First-principles data

With DFT (r2SCAN), we obtain for HfSi4W2Zr [Pmmm] a D_calc of 9.839 g/cm^3, a mean nearest-neighbour distance of 2.624 angstrom, an a-axis lattice constant of 3.496 angstrom, a cell length b of 4.613 angstrom, a unit-cell parameter c of 7.846 angstrom and a mean bond length between the Zr site and its 4 nearest neighbours of 2.639 angstrom.
Calculations on F6GeMn2 [P-31m] with hybrid DFT (HSE06) yield a D_calc of 3.910 g/cm^3, a mean nearest-neighbour distance of 2.146 angstrom, an a-axis lattice constant of 5.535 angstrom, a unit-cell parameter c of 4.745 angstrom and a mean bond length between the Ge site and its 6 nearest neighbours of 2.278 angstrom.
Calculations on CSi6Ti10 [P-31m] with DFT (r2SCAN) yield a D_calc of 4.443 g/cm^3, a mean nearest-neighbour distance of 2.416 angstrom, an a-axis lattice constant of 7.441 angstrom, a unit-cell parameter c of 5.137 angstrom and an average distance from the Ti site to its first coordination shell of 2.532 angstrom.
In the lab, LaN (Fm-3m) shows a density of 6.9 g/cm³ (X-ray density) and a = 5.3 Å (NaCl type). Calculations on rocksalt LaN with DFT (r2SCAN) yield a D_calc of 6.803 g/cm^3, a mean nearest-neighbour distance of 2.653 angstrom, an a-axis lattice constant of 5.305 angstrom and a mean bond length between the La site and its 6 nearest neighbours of 2.653 angstrom.